P at a subsurface interstitial site of Mo(111), 1.9 P atoms/nm², lowest-energy site 2.15–4.3 Å below the surface; rev-vdW-DF2 (remark: this method missed its lab check on pure metals; run without spin, though it may be magnetic; metastable, as a structure with a displaced host atom lies over 1 eV lower); incorporation energy of P with μ_P = E(PH3) − 3/2 E(H2) (gas-phase molecules, negative when exothermic): 3.06 eV; energy relative to adsorbed P: 5.66 eV
subsurface interstitial F under the Nb(110) surface, 1.6 F atoms/nm², most stable site up to 2.15 Å deep; rev-vdW-DF2 (remark: this method missed its lab check on pure metals); E_abs of F (gas ref. HF − 0.5 H2, exothermic negative): 1.65 eV; energy relative to adsorbed F: 3.70 eV
subsurface interstitial Cl under the Ti(0001) surface, 1.9 Cl atoms/nm², most stable site up to 2.15 Å deep; rev-vdW-DF2 (remark: this method missed its lab check on pure metals; magnetic, but relaxed without spin); E_abs of Cl (gas ref. HCl − 0.5 H2, exothermic negative): 0.22 eV; energy relative to adsorbed Cl: 3.08 eV
atomic sulfur incorporated interstitially just below the Al-terminated (110) facet of Al3Ti, 1.4 S atoms/nm², lowest-energy site 2.15–5 Å below the surface; rev-vdW-DF2 (remark: this method missed its lab check on pure metals; metastable, as a structure with a displaced host atom lies over 1 eV lower); absorption energy (S referenced to gas-phase H2S − H2, negative = exothermic): 1.59 eV; energy relative to adsorbed S: 3.70 eV
subsurface interstitial O under the Ru(10-11) surface, 1.5 O atoms/nm², most stable site up to 2.15 Å deep; r2SCAN+rVV10 on rescaled rev-vdW-DF2 geometries (remark: the same calculation in rev-vdW-DF2 missed its lab check on pure metals); absorption energy (O referenced to gas-phase H2O − H2, negative = exothermic): 2.47 eV; energy relative to adsorbed O: 3.16 eV
subsurface interstitial P under the Si-terminated ZrSi2(021) surface, axes c < a < b, 1.6 P atoms/nm², most stable site up to 2.58 Å deep; r2SCAN+rVV10 on rescaled rev-vdW-DF2 geometries (remark: the same calculation in rev-vdW-DF2 missed its lab check on pure metals; a whole plane shifted sideways, so it may depend on the slab's size; metastable, as a structure with a displaced host atom lies over 1 eV lower); incorporation energy of P with μ_P = E(PH3) − 3/2 E(H2) (gas-phase molecules, negative when exothermic): 2.38 eV; energy relative to adsorbed P: 3.84 eV
subsurface F interstitial in Ti5Si3(0001) (Si/Ti termination), 2.1 F atoms/nm², lowest-energy site 2.15–4.3 Å below the surface; rev-vdW-DF2 (remark: this method missed its lab check on pure metals); E_abs of F (gas ref. HF − 0.5 H2, exothermic negative): -1.48 eV
S in a subsurface interstitial site of stepped Rh(211), 1.4 S atoms/nm², lowest-energy site within 2.15 Å below the surface; r2SCAN+rVV10 on rescaled rev-vdW-DF2 geometries (remark: the same calculation in rev-vdW-DF2 missed its lab check on pure metals; the slab may have a lower magnetic state; a host atom moved far off its site); absorption energy (S referenced to gas-phase H2S − H2, negative = exothermic): -0.06 eV; energy relative to adsorbed S: 2.72 eV
subsurface interstitial Cl under the Al-terminated γ-TiAl(110) surface, indices of the four-atom cell, 1.5 Cl atoms/nm², most stable site 2.15 to 5 Å deep; r2SCAN+rVV10 on rescaled rev-vdW-DF2 geometries (remark: the same calculation in rev-vdW-DF2 missed its lab check on pure metals; the slab may have a lower magnetic state; metastable, as a structure with a displaced host atom lies lower); E_abs of Cl (gas ref. HCl − 0.5 H2, exothermic negative): 3.21 eV; energy relative to adsorbed Cl: 4.59 eV
atomic phosphorus incorporated interstitially just below the Si-terminated (10-12) facet of NbSi2, 1.0 P atoms/nm², lowest-energy site within 2.15 Å below the surface; rev-vdW-DF2 (remark: this method missed its lab check on pure metals; a host atom moved far off its site; metastable, as a structure with a displaced host atom lies over 1 eV lower); incorporation energy of P with μ_P = E(PH3) − 3/2 E(H2) (gas-phase molecules, negative when exothermic): 2.07 eV; energy relative to adsorbed P: 3.55 eV
TiSi2(131) (C54 structure) with mixed Si/Ti termination and subsurface interstitial N, a < b < c convention, 1.4 N nm⁻², most stable subsurface site at a depth of 2.15–4.3 Å; rev-vdW-DF2 (remark: this method missed its lab check on pure metals); incorporation energy of N with μ_N = E(NH3) − 3/2 E(H2) (gas-phase molecules, negative when exothermic): 1.13 eV; energy relative to adsorbed N: 1.92 eV
subsurface interstitial H under the Si-terminated hexagonal MoSi2(10-11) surface, 1.4 H atoms/nm², most stable site 2.15 to 4.3 Å deep; rev-vdW-DF2 (remark: this method missed its lab check on pure metals); hydrogen absorption energy E_abs referenced to gas-phase 1/2 H2 (negative values are exothermic): 0.98 eV; energy relative to adsorbed H: 1.42 eV